Simulation summary

| Crystal | Symmetry | System | Functional | Remark | Result |
|---|---|---|---|---|---|
| Pb$_{4}$Se$_{3}$Sn$_{4}$Te$_{5}$ | Cm, No. 8 | $\mathrm{Bi_{Pb}}$ (site 1 of 3), 1 out of 8 | r2SCAN+rVV10+SOC | doubtful: it includes the strain energy of another functional's geometry | substitution energy 0.87 eV |
| (110) IrPtRh$_{2}$ surface | P4/mmm, No. 123 | slab thickness = 7.6 Å | TM | - | work function 5.40 eV |
| (100) O$_{6}$TiZr$_{2}$ surface | P4$_{2}$/mnm, No. 136 | slab thickness = 7.1 Å | hybrid DFT (HSE06) | - | surface energy 1.08 J/m² |
| GaNiO$_{6}$SiSn | R3, No. 146 | - | DFT (r2SCAN) | - | net magnetic moment 0.21 μB per atom |